Within r2SCAN, BiIrO4 in C2/c, No. 15 is found to have an energy of formation of -1.03 eV per atom. Within band alignment in G0W0 (on r²SCAN's bands), a (100) slab of Sr3CdO4 in Pm-3m, No. 221 (remark: from the mean of two faces 0.9 eV apart) is found to have an ionisation energy by G0W0 of 4.90 eV and an electron affinity by G0W0 at the most stable face of 2.81 eV. Nd8Cr7OsO24 in P-1, No. 2 was studied in r²SCAN+U, where its density equals 7.43 g/cm³. Within r2SCAN, a (110) slab of PtSn7W8O32 in C2, No. 5 is found to have a surface energy of 0.40 J/m². The As_{Se} defect in TeSeO4 in Ima2, No. 46 was studied in the study of a defect (r²SCAN, against HSE06's band edges, with one trapped carrier's self-interaction removed), where its defect's formation energy in mid-gap, under the growth that favours it equals 0.02 eV. A neutral Se vacancy in pyrite-type MgSe2 in Pa-3 was studied in HSE06, where its change of the net moment by a vacancy equals 0.00 μB. Sc3IrAl3Si2 in P-62m was studied in r2SCAN, where its volume equals 17.0 Å³ per atom. U2Mo in I4/mmm, No. 139 was studied in r²SCAN+rVV10, where its net moment equals 0.00 μB per atom. SbO(PO4) in C2/c, No. 15 was studied in an optimally tuned hybrid (PBE-based, with a spin-orbit correction), where its calculated excess of the least direct gap over the band gap, by the optimally tuned hybrid equals 0.00 eV. Within r2SCAN, a (11-20) slab of Gd2Zn6Ge3 in P-62m, No. 189 is found to have a surface energy of 1.12 J/m². Al10Sn2O19 in Cmc21, No. 36 was studied in HSE06, where its net moment equals 0.00 μB per atom. Within r²SCAN+rVV10, orthorhombic CaZrO3 is found to have an energy of formation of -3.65 eV per atom. In experiments on it, the formation enthalpy is -1765.2 kJ/mol (298 K).